Simulation summary

rhombohedral HfZn₃Ga₃ (R-3m)
functional: GGA-PBEsol
lowest Γ-point phonon frequency excluding acoustic modes (imaginary reported as negative): 54.28 cm^-1
phonon-limited basal-plane resistivity at 300 K: 18.41 uOhm cm
phonon-limited resistivity along the c axis at 300 K: 26.03 uOhm cm
electron-phonon interaction constant lambda: 0.389
average distance an electron travels between collisions at 300 K: 9.614 nm

tetragonal ZrRu₄Si₃ (P4/mmm)
functional: DFT-LDA
ΔHf: -0.71 eV/atom

monoclinic HgMnSSe (Cm)
functional: r2SCAN meta-GGA
remark: not the ground state
ΔHf: -0.62 eV/atom

monoclinic Li₂PbGeTe₂SSe (Cm)
functional: r2SCAN meta-GGA
volume per atom: 26.9 Å3/atom

rhombohedral Ca₂Pt₃Ag (R-3m)
functional: HSE06 hybrid DFT
theoretical band gap: 0.00 eV

tetragonal YHfIr₂Al (I-4m2)
functional: optB88-vdW
ΔHf: -0.93 eV/atom

tetragonal Ta₂AuZn (P4/mmm)
functional: GGA-PBEsol
lowest Γ-point phonon frequency excluding acoustic modes (imaginary reported as negative): 92.14 cm^-1
phonon-limited resistivity along the c axis at 300 K: 27.02 uOhm cm
electron-phonon interaction constant lambda: 0.632

monoclinic Ba₄PC (P2/m)
functional: BEEF-vdW
ΔHf: -0.20 eV/atom